Calculated properties

When the tetragonal Fe3B(100) surface (I-4) is calculated with r2SCAN meta-GGA, the γ_surf is 2.63 J m⁻².

We ran r2SCAN meta-GGA on the Bi12SnO20(111) surface (I23) and found that its γ_surf is 0.56 J m⁻².

We ran r2SCAN meta-GGA on the SrW4C4(130) surface (I4/m) and found that its γ_surf is 2.01 J m⁻².

We ran DFT (PBEsol) on the Sr2AlRhO6(110) surface (Fm-3m) and found that its γ_surf is 1.40 J m⁻².

We ran r²SCAN+rVV10 on the ordered PbAs0.25P0.75(01-12) surface (R-3) and found that its γ_surf is 0.45 J m⁻².

We ran r2SCAN meta-GGA on the LiTiWCo2As3(11-20) surface (P3m1) (nonmagnetic calculation) and found that its γ_surf is 1.68 J m⁻².

When the BaSb2O6(10-12) surface (P-31m) is calculated with r2SCAN meta-GGA, the γ_surf is 0.88 J m⁻².

We ran r²SCAN+rVV10 on the LiSrAgSiS4(001) surface (I-4) and found that its γ_surf is 0.67 J m⁻².

When the Cs2WOF6(10-1) surface (Cc) is calculated with r2SCAN meta-GGA, the γ_surf is 0.11 J m⁻².

We ran r²SCAN+rVV10 on the AlSb(100) surface and found that its γ_surf is 0.99 J m⁻².

When the Sc3Os3BeGe2(11-21) surface (P-62m) is calculated with r2SCAN meta-GGA, the γ_surf is 2.10 J m⁻².

We ran r2SCAN meta-GGA on the (001) surface of Cs2Zn3Te4 (Ibam) (remark: may be polar) and found that its γ_surf is 0.69 J m⁻².

We ran r2SCAN meta-GGA on the WC-type CrC(20-21) surface (nonmagnetic calculation) and found that its γ_surf is 3.64 J m⁻².

We ran r²SCAN+rVV10 on the (041) surface of YCrB4 (Pbam) and found that its γ_surf is 2.86 J m⁻².

We ran r²SCAN+rVV10 on the (100) surface of RbSbTeSe (P1) (remark: may be polar) and found that its γ_surf is 0.27 J m⁻².

When the CsGeTe2(10-2) surface (P21/c) is calculated with r²SCAN+rVV10, the γ_surf is 0.25 J m⁻².

We ran r2SCAN meta-GGA on the Zr4CN(110) surface (I41md) and found that its γ_surf is 2.45 J m⁻².

We ran r²SCAN+rVV10 on the InGe2S(0001) surface (P-3m1) and found that its γ_surf is 0.14 J m⁻².

When the BaMgNi2O6(0001) surface (R-3) (nonmagnetic calculation) is calculated with r2SCAN meta-GGA, the γ_surf is 1.06 J m⁻².

We ran r2SCAN meta-GGA on the CuMnS2(102) surface (I-42d) and found that its γ_surf is 0.59 J m⁻².

When the (211) surface of Li7MgCu4Ge4 (P-43m) is calculated with r²SCAN+rVV10, the γ_surf is 1.18 J m⁻².

When the Ti7MnFe16Si8(111) surface (Fm-3m) is calculated with r2SCAN meta-GGA, the γ_surf is 2.75 J m⁻².

We ran r²SCAN+rVV10 on the HfNb5(10-12) surface (P-3m1) and found that its γ_surf is 2.37 J m⁻².

When the Si13C14P(12-32) surface (R3) is calculated with r2SCAN meta-GGA, the γ_surf is 3.58 J m⁻².

When the (110) surface of HfO2 (Pca21) is calculated with r2SCAN meta-GGA, the γ_surf is 1.76 J m⁻².

When the Mg4Cu15Ag5CdZn15(11-20) surface (R-3m) is calculated with r2SCAN meta-GGA, the γ_surf is 1.09 J m⁻².

When the Co3NiB2(110) surface (Pma2) is calculated with r2SCAN meta-GGA, the γ_surf is 2.67 J m⁻².

We ran r²SCAN+rVV10 on the NiAs-type MgTe(10-10) surface (P63/mmc) and found that its γ_surf is 0.61 J m⁻².

We ran r2SCAN meta-GGA on the TiMoB4(112) surface (Immm) and found that its γ_surf is 2.00 J m⁻².

We ran r²SCAN+rVV10 on the (01-18) surface of AlGe8As (R3m) (remark: may be polar) and found that its γ_surf is 1.27 J m⁻².

When the BeGa2O4(110) surface (I-4) is calculated with r2SCAN meta-GGA, the γ_surf is 1.01 J m⁻².

We ran r2SCAN meta-GGA on the Au2InGaTe4(120) surface (Pccm) and found that its γ_surf is 0.26 J m⁻².